DFT results

Within r2SCAN, with independent particles, TiNb2C3 (C2/m, no. 12) (gap: HSE06, wavelength: 365, period: 100, width: 30, height: 75) is found to have a film's refractive index n at 365 nm of 3.76 and a film's extinction coefficient k at 365 nm of 2.52. Within PBEsol, with independent particles, Sr3In (P63/m) (gap: HSE06, wavelength: 365, period: 100, width: 30, height: 150) is found to have a film's refractive index n at 365 nm of 1.22 and a film's extinction coefficient k at 365 nm of 1.99. Er3Tl (Pnma, no. 62) (gap: HSE06, wavelength: 365, period: 100, width: 30, height: 150) was studied in r2SCAN, with independent particles, where its film's refractive index n at 365 nm equals 1.89 and its film's extinction coefficient k at 365 nm equals 1.81. Within PBEsol, with independent particles, LaRuSi3 (I4mm, no. 107) (gap: HSE06, wavelength: 365, period: 100, width: 30, height: 150) is found to have a film's refractive index n at 365 nm of 2.68 and a film's extinction coefficient k at 365 nm of 2.41. Within r2SCAN, with independent particles, Hf6Sn2As (P-62m) (gap: HSE06, wavelength: 365, period: 100, width: 30, height: 250) is found to have a film's refractive index n at 365 nm of 2.67 and a film's extinction coefficient k at 365 nm of 2.27. Within PBEsol, with independent particles, Y8TiN6 (R-3, no. 148) (gap: HSE06, wavelength: 365, period: 100, width: 30, height: 150) is found to have a film's refractive index n at 365 nm of 2.32 and a film's extinction coefficient k at 365 nm of 1.04. Ba2BiSb2 (Immm, no. 71) (gap: HSE06, wavelength: 365, period: 100, width: 30, height: 300) was studied in r2SCAN+rVV10, with independent particles, where its film's refractive index n at 365 nm equals 2.36 and its film's extinction coefficient k at 365 nm equals 2.38. Within PBEsol, with independent particles, Co3Pd4 (R-3m, no. 166) (gap: HSE06, wavelength: 365, period: 100, width: 30, height: 150) is found to have a film's refractive index n at 365 nm of 1.41 and a film's extinction coefficient k at 365 nm of 3.20.